Task: estimate the HSE06 result for La on Hf's site next to Sc on Hf's site in HfO2 in Pca21 (remark: the host may rearrange around La_Hf–Sc_Hf(+2); the host may rearrange around La_Hf(+2); the host may rearrange around Sc_Hf(+1)).
Answer: pairing energy for Fermi level at the host's own trapped hole's level (positive means attraction) 0.82 eV

Task: estimate the PBE0 result for the Mg_{Si}-Mg_{Si} complex in β-Si3N4 in P6_3/m.
Answer: pairing energy for (Mg_{Si}–Mg_{Si})²⁻ formed from Mg_{Si}⁻ + Mg_{Si}⁻ (positive means attraction) 0.25 eV and pairing energy for (Mg_{Si}–Mg_{Si})³⁻ formed from Mg_{Si}²⁻ + Mg_{Si}⁻ (positive means attraction) -0.65 eV

Q: What does r2SCAN give for Ga on Si's site next to a vacancy of Si in 4H-SiC in P63mc (remark: Ga_Si–v_Si(0) can rearrange into a lower defect; Ga_Si–v_Si can rearrange into a lower defect; v_Si can rearrange into a lower defect)?
A: The pairing energy for (Ga_{Si}–V_{Si})⁰ formed from Ga_{Si}⁰ + V_{Si}⁰ (positive means attraction) is 0.18 eV.

Task: estimate the HSE06 result for the Ge_{Si}-S_{O} complex in α-quartz SiO2 in P3_221.
Answer: pairing energy for (Ge_{Si}–S_{O})⁺ formed from Ge_{Si}⁰ + S_{O}⁺ (positive means attraction) 0.45 eV, pairing energy for (Ge_{Si}–S_{O})⁰ formed from Ge_{Si}⁰ + S_{O}⁰ (positive means attraction) 0.66 eV and pairing energy for (Ge_{Si}–S_{O})⁻ formed from Ge_{Si}⁻ + S_{O}⁰ (positive means attraction) 1.03 eV

Q: What does HSE06 give for the Ca_{Zr}-Sc_{Zr} complex in monoclinic ZrO2?
A: The pairing energy for (Ca_{Zr}–Sc_{Zr})³⁻ formed from Ca_{Zr}²⁻ + Sc_{Zr}⁻ (positive means attraction) is -0.29 eV.

Q: What does HSE06 give for the Ga_{Hf}-Mg_{Hf} complex in monoclinic ordered Hf0.5Zr0.5O2 in Pc (ordered alloy structure) (remark: the host may rearrange around Ga_Hf–Mg_Hf(-1); the host may rearrange around Mg_Hf(0))?
A: The pairing energy for (Ga_{Hf}–Mg_{Hf})⁻ formed from Ga_{Hf}⁻ + Mg_{Hf}⁰ (positive means attraction) is 0.66 eV.

Q: What does HSE06 give for the H_{i}-O_{i} complex in diamond cubic Si in Fd-3m?
A: The pairing energy for (H_{i}–O_{i})⁺ formed from H_{i}⁺ + O_{i}⁰ (positive means attraction) is 0.32 eV and the pairing energy for (H_{i}–O_{i})⁻ formed from H_{i}⁻ + O_{i}⁰ (positive means attraction) is 0.49 eV.

Task: estimate the PBE0 result for the Cl_{O}-Si_{Al} complex in sapphire (Al2O3).
Answer: pairing energy for (Cl_{O}–Si_{Al})²⁺ formed from Cl_{O}⁺ + Si_{Al}⁺ (positive means attraction) -0.44 eV and pairing energy for (Cl_{O}–Si_{Al})⁰ formed from Cl_{O}⁺ + Si_{Al}⁻ (positive means attraction) 1.48 eV

Task: estimate the PBE0 result for the Ca_{Ga}-N_{O} complex in beta-Ga2O3 in C2/m (remark: Ca_Ga–N_O(+1) has rearranged away from the named sites; the host may rearrange around Ca_Ga–N_O(+1)).
Answer: pairing energy for (Ca_{Ga}–N_{O})⁺ formed from Ca_{Ga}⁻ + N_{O}²⁺ (positive means attraction) 1.13 eV